Computed values

formula & symmetry & system & functional & calculated band gap [eV] \\
\hline
AuRbSe & Cmcm & - & GW (G0W0@PBE) & 2.97 \\
CuAg2Pt3 & P-3m1 & +2% strain along the [11-20] axis, no transverse cell relaxation & OFR2 & 0.00 \\